DFT results

crystal & system & method & remark & per-cell infrared absorption intensity summed over x and y in the surface plane [km/mol] \\
\hline
amorphous SiO$_{2}$ with a surface OH density of 4.1 nm⁻² & band of the antisymmetric Si-O stretch of O bonded to two Si (one mode per cell) at the reacting site before the step O-H* + O-Si(nPr)Cl2* → (O)2Si(nPr)Cl* + HCl (earlier: Si(nPr)Cl3 binds at O-H and loses Cl as HCl), in-plane cell area of 1.5 nm² & GGA-PBEsol & not checked against measurements; one small patch, and a learned potential made the glass; rough, from few k-points & 370 \\